DFT results

crystal & space group & case & method & remark & net spin on the atom (in its Voronoi cell) [electrons] \\
\hline
diamond cubic elemental silicon & Fd3̄m & Taᵢ, charge 0, spin 1/2, about C3v symmetry, nucleus: Si with 4 Si at 2.35 to 2.48 Å and 1 Ta at 2.73 Å, 2.73 Å from the atom with the most spin, mean of 3 alike & r²SCAN on HSE06 geometries & sensitive to the k-mesh & 0.074 \\